Calculated properties

B on C's site next to interstitial H in C [Fd-3m] (net spin 1 μB at charge -1 and 0 μB at charge -2) was studied in DD-r²SCAN (remark: the pair isn't bound at some charges; such values missed their lab check), where its luminescence band width at 0 K for capture of a hole by the defect with charge -2 equals 0.29 eV.
A pair made of C on the Si site and B on the Si site in beta-Si3N4 (total magnetic moment 1 μB for q = 0 and 0 μB for q = -1, metastable configuration at q = 0) was studied in DD-r²SCAN (remark: the pair isn't bound at some charges; such values missed their lab check), where its PL FWHM (0 K, electron capture, initial charge 0) equals 0.70 eV.
F on the O site in wurtzite BeO (spin state with total moment 1 μB for defect charge 0 and 0 μB for defect charge -1) was studied in DD-r²SCAN (remark: one charge is never the lowest (negative U); such values missed their lab check), where its luminescence band width at 0 K for capture of a hole by the defect with charge -1 equals 0.90 eV.
A pair made of substitutional Ga and substitutional Au in Si-I (spin state with total moment 2 μB for defect charge 0 and 1 μB for defect charge -1) was studied in r2SCAN (remark: the spin is unsure; such values missed their lab check), where its PL FWHM (0 K, electron capture, initial charge 0) equals 0.06 eV and its luminescence band width at 0 K for capture of a hole by the defect with charge -1 equals 0.10 eV.
Al on Si's site next to Sn on Si's site in alpha-quartz SiO2 [P3221] (net spin 1 μB at charge 0 and 0 μB at charge -1) was studied in HISS (remark: the pair isn't bound at some charges; such values missed their lab check), where its PL FWHM (0 K, electron capture, initial charge 0) equals 0.68 eV and its luminescence band width at 0 K for capture of a hole by the defect with charge -1 equals 0.59 eV.
Within DD-r²SCAN, H in an interstitial position in 3C-SiC (total magnetic moment 1 μB for q = 0 and 0 μB for q = -1, metastable configuration at q = 0) (remark: one charge is never the lowest (negative U); such values missed their lab check) is found to have a PL FWHM (0 K, electron capture, initial charge 0) of 0.45 eV and a luminescence band width at 0 K for capture of a hole by the defect with charge -1 of 0.46 eV.
Within HSE06, Tc on the Mg site in rock-salt MgO (spin state with total moment 2 μB for defect charge +3 and 3 μB for defect charge +2) (remark: such values missed their lab check) is found to have a PL FWHM (0 K, electron capture, initial charge +3) of 0.72 eV.
Within HSE06, Ag on In's site in bixbyite In2O3 [Ia-3] (on the In site with 6 O neighbours at a mean 2.18 Å, net spin 0 μB at charge +2 and 1 μB at charge +1) (remark: a lower electronic state was found; such values missed their lab check) is found to have a PL FWHM (0 K, electron capture, initial charge +2) of 0.47 eV.
Within HISS, Tc on the Al site in wurtzite AlN [P6_3mc] (spin state with total moment 5 μB for defect charge -1 and 4 μB for defect charge -2) (remark: such values missed their lab check) is found to have a luminescence band width at 0 K for capture of a hole by the defect with charge -2 of 0.49 eV.
Pd on the In site in zinc-blende InP [F-43m] (spin state with total moment 2 μB for defect charge +1 and 3 μB for defect charge 0) was studied in r2SCAN (remark: the same atoms are lower as another defect; the spin is unsure; such values missed their lab check), where its PL FWHM (0 K, electron capture, initial charge +1) equals 0.10 eV.
Within HISS, N on O's site in rutile GeO2 [P42/mnm] (net spin 1 μB at charge +2 and 0 μB at charge +1, in a metastable form at charge +2) (remark: one charge is never the lowest (negative U); such values missed their lab check) is found to have a PL FWHM (0 K, electron capture, initial charge +2) of 0.64 eV.
A pair made of the O vacancy and Si on the Hf site in baddeleyite-type HfO2 (O sublattice position coordinated by 3 Hf atoms, mean separation 2.08 Å, total spin magnetization 1 μB (charge state +1), 0 μB (charge state 0), metastable state of the +1 defect) was studied in DD-r²SCAN (remark: one charge is never the lowest (negative U); the host also self-traps holes; such values missed their lab check), where its luminescence band width at 0 K for capture of a hole by the defect with charge 0 equals 0.58 eV.
A pair made of O in an interstitial position and a lattice vacancy in diamond-cubic Ge [Fd-3m] (spin state with total moment 1 μB for defect charge -1 and 0 μB for defect charge -2) was studied in DD-r²SCAN (remark: such values missed their lab check), where its luminescence band width at 0 K for capture of a hole by the defect with charge -2 equals 0.09 eV.
C on O's site next to a vacancy of O in β-Ga2O3 [C2/m] (on the O site with 3 Ga neighbours at a mean 1.91 Å and the O site with 4 Ga neighbours at a mean 2.01 Å, net spin 0 μB at charge +2 and 1 μB at charge +1, in a metastable form at charge +2) was studied in HISS (remark: one charge is never the lowest (negative U); such values missed their lab check), where its PL FWHM (0 K, electron capture, initial charge +2) equals 0.54 eV.
Be on Ga's site next to a vacancy of N in wurtzite GaN [P63mc] (net spin 0 μB at charge +2 and 1 μB at charge +1) was studied in DD-r²SCAN (remark: one charge is never the lowest (negative U); such values missed their lab check), where its PL FWHM (0 K, electron capture, initial charge +2) equals 0.42 eV.
Au on the Hf site in ordered Hf0.5Zr0.5O2 [Pc] (spin state with total moment 1 μB for defect charge 0 and 0 μB for defect charge -1) was studied in HISS (remark: such values missed their lab check), where its PL FWHM (0 K, electron capture, initial charge 0) equals 0.55 eV.
C on N's site in h-BN [P63/mmc] (net spin 1 μB at charge 0 and 0 μB at charge -1) was studied in r2SCAN (remark: such values missed their lab check), where its PL FWHM (0 K, electron capture, initial charge 0) equals 0.55 eV and its luminescence band width at 0 K for capture of a hole by the defect with charge -1 equals 0.54 eV.
Vanadium on the Si site in sinoite (Si2N2O) (spin state with total moment 2 μB for defect charge -1 and 3 μB for defect charge -2) was studied in r2SCAN (remark: one charge would lose its carrier to a band; such values missed their lab check), where its luminescence band width at 0 K for capture of a hole by the defect with charge -2 equals 0.59 eV.
Sb on the Ga site in CuAu-I ordered In0.5Ga0.5As [P-4m2] (spin state with total moment 0 μB for defect charge +2 and 1 μB for defect charge +1) was studied in HISS (remark: such values missed their lab check), where its luminescence band width at 0 K for capture of a hole by the defect with charge +1 equals 0.15 eV.
Within DD-r²SCAN, Fe on the La site in A-type La2O3 (spin state with total moment 6 μB for defect charge +1 and 5 μB for defect charge 0) (remark: such values missed their lab check) is found to have a PL FWHM (0 K, electron capture, initial charge +1) of 0.47 eV.
Within DD-r²SCAN, Ru on Zn's site in wurtzite ZnO [P63mc] (net spin 0 μB at charge +2 and 1 μB at charge +1, in a metastable form at charge +1) (remark: a lower electronic state was found; such values missed their lab check) is found to have a luminescence band width at 0 K for capture of a hole by the defect with charge +1 of 0.52 eV.
Within HISS, Li on Zn's site next to N on O's site in InGaZnO4 [P2/m] (with its cations ordered, on the O site with 2 Ga + 2 Zn neighbours at a mean 2.03 Å, net spin 1 μB at charge -1 and 0 μB at charge -2) (remark: the pair isn't bound at some charges; such values missed their lab check) is found to have a luminescence band width at 0 K for capture of a hole by the defect with charge -2 of 0.49 eV.
Within HSE06, Fe on the Al site in rhombohedral LaAlO3 [R-3c] (spin state with total moment 4 μB for defect charge +1 and 5 μB for defect charge 0) (remark: such values missed their lab check) is found to have a PL FWHM (0 K, electron capture, initial charge +1) of 0.63 eV.
Within DD-r²SCAN, Cd on the Sn site in rutile SnO2 [P4_2/mnm] (spin state with total moment 2 μB for defect charge 0 and 1 μB for defect charge -1) (remark: such values missed their lab check) is found to have a PL FWHM (0 K, electron capture, initial charge 0) of 0.43 eV and a luminescence band width at 0 K for capture of a hole by the defect with charge -1 of 0.44 eV.